Calculated properties

Ge$_{2}$RhVTe$_{6}$, sheet by optB88-vdW (remark: doubtful) → density of states within about 0.4 eV of the Fermi level 0.382 states/eV per atom, spin polarisation near the Fermi level 75.37 %
AgW$_{2}$ (001) (Fmmm), d$_{slab}$ = 20.8 Å by r2SCAN meta-GGA → surface energy 4.06 J/m²
Mg2CdHgTe4 (Pm), neutral Mg vacancy (site 2 of 2), 32-atom cell by GGA-PBEsol (remark: doubtful: the moment doesn't fit the electron count, so bands are partly filled on this k-mesh) → theoretical widest gap near the Fermi level 0.681 eV, theoretical gap between filled and empty levels 0.000 eV
Sn$_{3}$PbO$_{4}$, substitutional Cu impurity at the Pb site (Cu$_\text{Pb}$) in a sheet, 1 out of 4 by GGA-PBEsol → theoretical widest gap near the Fermi level 1.633 eV, theoretical gap between filled and empty levels 0.747 eV
Al$_{2}$Ni$_{3}$Sb$_{2}$ (010) (Cm), d$_{slab}$ = 5.9 Å by GGA-PBE → mean distance to the nearest neighbour 2.481 Å, distance between the film's outermost nuclei 4.584 Å, shortest distance between two atoms 2.381 Å
BiLu, (001) film, film thickness ~12 Å by GGA-PBE → density of states within about 0.2 eV of the Fermi level 0.133 states/eV per atom
ordered LuAl$_{0.5}$Ga$_{0.5}$O$_{3}$ (Cm) by MACE-MPA-0 (machine-learned potential) → highest zone-centre vibration of the computed cell 732.2 cm⁻¹
ordered BeZn$_{2}$Te$_{1.5}$Se$_{1.5}$ (Cm) by GGA-PBEsol → density 5.362 g/cm³, mean distance to the nearest neighbour 2.394 Å, lattice constant a 17.59 Å, lattice constant b 4.032 Å, lattice constant c 8.077 Å, β of the conventional cell 103.5 °
TiCoSi (Pnma), (010) surface, 3.7 Å film by GGA-PBEsol → work function 4.49 eV
Fe2Mn (P-3m1), (0001) surface, 17.9 Å film by GGA-PBEsol (remark: not the ground state; doubtful) → mean distance to the nearest neighbour 2.394 Å, distance between the film's outermost nuclei 15.79 Å, shortest distance between two atoms 2.357 Å
Hf2ZrSe3Te3 (P3m1) by PBE+D3(BJ) → density of states within about 0.4 eV of the Fermi level 0.266 states/eV per atom, shear modulus (Hill average) 23.91 GPa, Young's modulus (Hill average) 57.64 GPa, elastic constant C11 88.06 GPa, elastic constant C12 17.52 GPa, elastic constant C13 12.19 GPa
Tl$_{3}$SbS$_{3}$ (R3m), substitutional Te impurity at the S site (Te$_\text{S}$), 1 out of 12 by r2SCAN meta-GGA → substitution energy 0.56 eV
PtIrSi$_{2}$ (P2$_{1}$/m), neutral Si-on-Ir antisite (Si$_\text{Ir}$), 32-atom supercell by GGA-PBEsol → density of states within about 0.4 eV of the Fermi level 0.182 states/eV per atom
CsI, (110) film, about 10 Å thick, with Tl for the outermost Cs by DFT-LDA → electron affinity 4.02 eV
BiSbAsPO8 (Pm) by r2SCAN+D4 → mean electron effective mass 0.85 electron masses
LaY2AlO6 (Cmc21) by RPBE (remark: doubtful: it includes the strain energy of another functional's geometry) → energy of mixing from La3AlO6 and Y3AlO6 in the Cmc21 structure 7.910 meV/atom
Al$_{2}$Ga$_{2}$Sr (010) (Imm2), d$_{slab}$ = 6.7 Å by GGA-PBEsol → mean distance to the nearest neighbour 2.762 Å, distance between the film's outermost nuclei 4.748 Å, shortest distance between two atoms 2.600 Å
rock salt ScN (Fm-3m) by HSE06 hybrid DFT → theoretical band gap 0.93 eV [observed: band gap 0.9 eV]
PbZnPdRu (P4mm) by MACE-MPA-0 (machine-learned potential) → shear modulus (Hill average) 27.14 GPa, Young's modulus (Hill average) 75.24 GPa, elastic constant C11 145.2 GPa, elastic constant C12 97.77 GPa, elastic constant C13 98.19 GPa, elastic constant C33 120.2 GPa
B20 CrSi by DFT-LDA (remark: doubtful: it includes the strain energy of another functional's geometry) → formation energy -0.31 eV per atom [observed: formation enthalpy -15 kcal/mol, or -0.325 eV/atom (298 K)]
Ga$_{2}$InP$_{2}$As (P3m1), substitutional S impurity at the P site (S$_\text{P}$) (next to 4 Ga), 1 out of 8 by PBE+D4 → substitution energy 0.08 eV
NiCoGeSi (010) (P2$_{1}$/m), d$_{slab}$ = 4.9 Å by GGA-PBE → work function 4.69 eV
InGaScSb3 (I4mm), Zr substituting for In, 1 in 5 by DFT-LDA (remark: doubtful: it includes the strain energy of another functional's geometry) → substitution energy -0.31 eV
Th$_{2}$N$_{2}$Se (I4/mmm), neutral Th monovacancy (V$_\text{Th}$), 25-atom supercell by AM05 (remark: doubtful: the moment doesn't fit the electron count, so bands are partly filled on this k-mesh) → net spin moment of the cell 3.338 μB, largest spin moment on one atom 0.350 μB